Simulation summary

F on Te's site in Mg2TeSe (Cm) (site 2a at 0.43 0 0.8) was studied in r2SCAN+rVV10 with HSE06 band edges, where its PL FWHM (300 K, hole capture, initial charge 0) equals 0.60 eV.
Within r2SCAN+rVV10 with HSE06 band edges, a vacancy on the selenium sublattice (V_{Se}) in Sr4Se3S (R-3m) (6c position, (x, y, z) = (0, 0, 0.25)) (remark: further charges may be stable) is found to have an emission bandwidth at room temperature for electron capture by a center of charge +2 of 0.39 eV.
A magnesium self-interstitial (Mg_{i}) in Mg3WN4 (Pmn21) was studied in r2SCAN with HSE06 band edges, where its PL FWHM (300 K, hole capture, initial charge +1) equals 0.63 eV.
A substitutional nitrogen impurity at the oxygen site (N_{O}) in BiSnSbO6 (P-31c) was studied in r2SCAN with HSE06 band edges, where its emission bandwidth at room temperature for electron capture by a center of charge 0 equals 0.61 eV.